Computed values

r²SCAN run on tetragonal Ga2Co4WMg [P4/mmm] finished: formation energy from the elements = -0.12 eV per atom
SCAN run on tetragonal Ti4HfN5 [I4/mmm] finished: density of electronic states g(E) within roughly 0.2 eV on either side of the Fermi level = 0.410 states/eV per atom
r²SCAN run on TiNi3SiGe [P-6m2] finished: average volume per atom = 12.4 Å³ per atom
SCAN run on tetragonal In2CaO4 [I4/mmm] finished: directional harmonic mean hole mass ⟨1/mh*⟩⁻¹ = 1.605 mₑ